DFT results

When Ga₄In₂N₂SbAs₃ (P1, triclinic) is calculated with PET-OMAD-S (machine-learned potential), the v_t (polycrystal) is 2.570 km s⁻¹ and the θ_D^el is 310.8 K.

We ran AM05 on LiLa₂CuO₂Te₂ (P4̄m2, tetragonal) and found that its calculated smallest valence-to-conduction band gap at the same k-point is 1.628 eV.

We ran hybrid DFT (HSE06) on Sc₂PO (R3̄m, rhombohedral) and found that its bulk modulus B_0 is 131 GPa.

We ran PET-OMat-S+D3(BJ) (machine-learned potential) on Tl₂Ga₂Se₃Te (R3m, rhombohedral) (biaxially strained by +1.6% in the (0001) plane) and found that its atomic volume is 29 Å³ per atom.

When PtNiGeSi (Pmm2, orthorhombic) (at 7.5 GPa) is calculated with SOGGA, the minimum optical phonon frequency ω_min at the Γ point (imaginary modes negative) is 145.2 cm-1.

When V₂Pt₃ intermetallic (I4/mmm, tetragonal) is calculated with hybrid DFT (HSE06), the bulk modulus B_0 is 271 GPa.

We ran rVV10 on Sr₅SSe₄ (I4/mmm, tetragonal) (at 2 GPa) and found that its calculated smallest valence-to-conduction band gap at the same k-point is 2.082 eV.

When the cesium potassium palladium chloride CsKPdCl₄ (Pmmm, orthorhombic) is calculated with DFT (PBEsol), the θ_D^el is 156.2 K.

We ran DFT (PBEsol) on W₂Co₃Cu intermetallic (R3̄m, rhombohedral) (at the lattice parameters of Nb₂Co₃Cu) and found that its calculated electronic band gap is 0.0 eV.

When Ba₄Pt₄ZnCd₃ intermetallic (Imm2, orthorhombic) is calculated with DFT (r2SCAN), the atomic volume is 28 Å³ per atom.

We ran DFT (LDA) on NiSiS₃ (C2/m, monoclinic) (remark: doubtful) and found that its reciprocal of the direction-averaged inverse hole effective mass is 1.717 m_e.

When W₂MoGeC₄ (P3m1, trigonal) is calculated with DFT (r2SCAN), the minimum optical phonon frequency ω_min at the Γ point (imaginary modes negative) is 56.78 cm-1.